First-principles data

formula, case, method, remark, log10 k_ads→TS (k in s⁻¹) at 300 °C, log10 k_ads→TS (k in s⁻¹) at 400 °C
α-cristobalite SiO2(101) with 4.9 single silanols per nm², "reaction CoCp(CO)2 → Co(C5H5)(CO)* + CO (neutral ligand's displacement), 1.63 nm² cell", transition-state theory on ωB97M-V//r2SCAN+rVV10, not checked against measurements, -1.1, 1.1